Simulation summary

Q: What does PET-OMAD-S (machine-learned potential) give for LaPdSn4 (Cmcm)?
A: The VRH shear modulus G is 25.38 GPa, the Hill-averaged Young's modulus is 67.68 GPa, the Poisson's ratio (Hill) is 0.333, the longitudinal wave velocity of the polycrystalline aggregate is 3.548 km/s, the polycrystalline shear wave velocity is 1.774 km/s and the Debye temperature from elastic constants is 203.4 K.

Task: estimate the optB88-vdW+SOC result for Ni5Pt3 (P4/mmm).
Answer: total magnetic moment per atom 0.47 μB/atom